First-principles data

When trigonal NaPbInCl₆ (space group P3̄1c, #163) is calculated with r2SCAN+rVV10, the conduction-band effective mass parallel to the ab plane is 0.94 m_0 and the electron effective mass along the c axis is 0.81 m_0. When C16H15BrCl3NO2 (space group P-1) is calculated with r2SCAN+rVV10, the electron effective mass me* at 4° from a is 5.3 m_0 and the electron effective mass at 9° from the b axis is 28 m_0.